Calculated properties

amorphous HfO2 with 6.7 OH per nm², N atom (bonded to 2 C and Mo; one of 2 alike) of intact adsorbed Mo(NMe2)4, coverage 0.84 per nm² by PBEsol ΔSCF on r²SCAN+rVV10 geometries (remark: its lab check passed, but had no case like this; one small patch, and a learned potential made the glass; a lower magnetic state wasn't used; at best metastable, as a reacted form is lower) => core-level N 1s binding energy (from the vacuum level of the adsorbate-free surface, calibrated to one measured line) 402.71 eV
β-Si3N4(0001) with 6.0 NH2 and 6.0 NH per nm², surface N atom (bonded to 2 H and 2 Si; donating 2 H bonds to N; 1.4 Å below the adsorbate-free surface's top heavy atom) beside the adsorbed product of the step N-H* + TaCl5 → N-TaCl4* + HCl, coverage 0.67 per nm² by HSE06 ΔSCF on r²SCAN+rVV10 geometries (remark: its lab check passed, but had no case like this; the product may have lower forms) => core-level N 1s binding energy (from the vacuum level of the adsorbate-free surface, calibrated to one measured line) 403.06 eV, core-level N 1s binding-energy shift (relative to the substrate's own line) 2.63 eV